DFT results

formula  space group  case  method  remark  result
La₂Pd₆Zn  No. 164  -  r2SCAN meta-GGA  -  bulk modulus K 115 GPa
Y2SiP  Cmcm  -  r2SCAN meta-GGA  -  total magnetic moment per atom 0.00 μ_B/atom
MgMo₂O₄  No. 227  temperature: 300  r²SCAN+U  -  four-phonon contribution to the total scattering rate of heat-carrying phonons at 300 K (BTE, r2SCAN+U) 3.1 %; mean free path at which the normalized cumulative κ_ph reaches 0.5 at 300 K in r²SCAN+U BTE calculations 117.5 nm
MgCoO₂  No. 123  temperature: 300  Boltzmann equation in r²SCAN+U  without scattering by spins  κ_l,avg at T = 300 K from r²SCAN+U 28.3 W/(m K); r2SCAN+U BTE phonon thermal conductivity κ_ph in the direction of poorest heat conduction at 300 K 25.19 W/(m K); κ_L,max/κ_L,min at 300 K from the r²SCAN+U phonon BTE 1.28